{"formula": "HfTe", "sg": "P-6m2", "case": "(11-20) facet, 9.2 Å thick film", "xc": "GGA-PBEsol", "density of states within about 0.2 eV of the Fermi level [states/eV per atom]": 0.588}
{"formula": "AlCoRhRu", "sg": "P3m1", "case": "(11-20) facet, 6.8 Å thick film", "xc": "DFT-LDA", "density of states within about 0.2 eV of the Fermi level [states/eV per atom]": 1.344, "spin polarisation near the Fermi level [%]": -22.01, "largest spin moment on one atom [μB]": 1.779}
{"formula": "RuSi2Ti2", "sg": "P4/mbm", "xc": "r²SCAN", "density of states within about 0.2 eV of the Fermi level [states/eV per atom]": 0.552}
{"formula": "Ge2TiZr2", "sg": "P4/mbm", "case": "(101) facet, 11.6 Å thick film", "xc": "OFR2", "density of states within about 0.2 eV of the Fermi level [states/eV per atom]": 0.989}
{"formula": "Nb9Ta2", "sg": "C2/m", "case": "(001) facet, 12.4 Å thick film", "xc": "r²SCAN", "density of states within about 0.2 eV of the Fermi level [states/eV per atom]": 1.264}
{"formula": "CrB-type titanium monoboride", "case": "(100) facet, 6.5 Å thick film", "xc": "HSEsol", "density of states within about 0.2 eV of the Fermi level [states/eV per atom]": 0.447}
{"formula": "AuCu2Zn", "sg": "I-4m2", "case": "(100) facet, 7.5 Å thick film", "xc": "HSE", "density of states within about 0.2 eV of the Fermi level [states/eV per atom]": 0.244}
{"formula": "Ag4La5", "sg": "C2/m", "xc": "HSE", "density of states within about 0.2 eV of the Fermi level [states/eV per atom]": 0.967}
{"formula": "N3Nb2Ti", "sg": "P-6m2", "case": "(11-20) facet, 8.7 Å thick film", "xc": "HSE", "density of states within about 0.2 eV of the Fermi level [states/eV per atom]": 0.367}
{"formula": "CrPd8", "sg": "I4/mmm", "case": "(110) surface, 11.6 Å film", "xc": "r2SCAN+rVV10", "remark": "not the ground state", "density of states within about 0.2 eV of the Fermi level [states/eV per atom]": 1.406, "spin polarisation near the Fermi level [%]": 37.86, "largest spin moment on one atom [μB]": 3.217}
{"formula": "C6Nb3TaTi2", "sg": "C2/m", "case": "(110) facet, 8.9 Å thick film", "xc": "HLE17", "density of states within about 0.2 eV of the Fermi level [states/eV per atom]": 0.343}
{"formula": "titanium monosilicide", "sg": "Cmcm", "case": "(010) facet, 18.6 Å thick film", "xc": "DFT-LDA", "density of states within about 0.2 eV of the Fermi level [states/eV per atom]": 0.727}
{"formula": "CoFeTa4", "sg": "I422", "case": "(100) facet, 12.1 Å thick film", "xc": "HISS", "remark": "doubtful: the k-mesh, or the interpolation on it, may be too coarse", "density of states within about 0.2 eV of the Fermi level [states/eV per atom]": 0.598}
{"formula": "Y4RuPt3", "sg": "P4/mmm", "xc": "optPBE-vdW", "density of states within about 0.2 eV of the Fermi level [states/eV per atom]": 0.417}
{"formula": "AuCuHfTi", "sg": "P4mm", "case": "(110) facet, 9.3 Å thick film", "xc": "r2SCAN+SOC", "density of states within about 0.2 eV of the Fermi level [states/eV per atom]": 0.652}
{"formula": "ScTi3", "sg": "Pmmn", "xc": "HISS", "density of states within about 0.2 eV of the Fermi level [states/eV per atom]": 0.590}
{"formula": "Cu2Nb", "sg": "P6_3/mmc", "case": "(10-10) facet, 8.4 Å thick film", "xc": "GGA-PBEsol", "density of states within about 0.2 eV of the Fermi level [states/eV per atom]": 1.094}
{"formula": "Hf4C3", "sg": "R-3m", "case": "(11-20) surface, 4.9 Å film", "xc": "r²SCAN", "density of states within about 0.2 eV of the Fermi level [states/eV per atom]": 0.562}
{"formula": "theta-CuGa2", "sg": "P4/mmm", "case": "(001) facet, 11.5 Å thick film", "xc": "r²SCAN", "density of states within about 0.2 eV of the Fermi level [states/eV per atom]": 0.387}
{"formula": "AgCuSn", "sg": "I4/mmm", "case": "(100) facet, 4.1 Å thick film", "xc": "r²SCAN", "remark": "doubtful: the cells may differ in a second way, such as a distortion that only some of them made, so their differences needn't come from the stated change", "density of states within about 0.2 eV of the Fermi level [states/eV per atom]": 0.482}
{"formula": "La3NiPt2Sn3", "sg": "P-62m", "case": "(10-10) facet, 19.7 Å thick film", "xc": "r2SCAN+rVV10", "density of states within about 0.2 eV of the Fermi level [states/eV per atom]": 0.400}
{"formula": "Zr3Ta2C5", "case": "(100) film, about 14 Å thick ({211} on the underlying cubic axes)", "xc": "DFT-LDA", "density of states within about 0.2 eV of the Fermi level [states/eV per atom]": 0.419}
{"formula": "Mo2N4NbTi", "sg": "P-6m2", "case": "(11-20) facet, 4.3 Å thick film", "xc": "r2SCAN+SOC", "density of states within about 0.2 eV of the Fermi level [states/eV per atom]": 0.691}
{"formula": "TiNiAl2", "sg": "Cmcm", "case": "(001) surface, 15.6 Å film", "xc": "r2SCAN+rVV10", "density of states within about 0.2 eV of the Fermi level [states/eV per atom]": 0.657}